Crystal; Space group; System; Method; Remark; Result
GeScSbSe₂Te₂; I4̄m2; +1.2% uniaxial deformation along [001]; DFT (PBE); -; "energy relative to the unstrained cell 1.355 meV/atom; uniaxial stress, positive in tension 1.252 GPa"
ZrNb7; P2/m; -2.25% biaxial strain in the (100) plane; DFT (PBEsol); doubtful; energy relative to the unstrained cell 7.742 meV/atom
MgCd₂SSe₂; Imm2; -1.2% (001) biaxial strain; AM05; -; "energy relative to the unstrained cell 1.258 meV/atom; mean in-plane stress, positive in tension -0.579 GPa"
Tl₂GeCl₃I₃; R3m; +1.5% (0001) biaxial strain; rev-vdW-DF2; -; "energy relative to the unstrained cell 1.029 meV/atom; mean in-plane stress, positive in tension 0.414 GPa"
scandium aluminum carbide (ScAl₃C₃); P6₃/mmc; +1% uniaxial deformation along [0001]; DFT-LDA; -; "energy relative to the unstrained cell 1.037 meV/atom; uniaxial stress, positive in tension 3.014 GPa"
wurtzite BP; P63mc; -1.5% uniaxial strain along [11-20]; GFN1-xTB (tight binding); -; "energy relative to the unstrained cell 2.962 meV/atom; uniaxial stress, positive in tension -5.333 GPa"
ScIn3N4; Pm-3m; -3% biaxial strain in the (001) plane; MACE-MPA-0+D3(BJ) (machine-learned potential); -; "energy relative to the unstrained cell 26.08 meV/atom; mean in-plane stress, positive in tension -12.03 GPa"
Sc-Ag compound ScAg₂; I4/mmm; ε = +1.5% along [110], all other strain components zero; PET-OMat-S (machine-learned potential); -; "energy relative to the unstrained cell 1.963 meV/atom; uniaxial stress, positive in tension 2.208 GPa"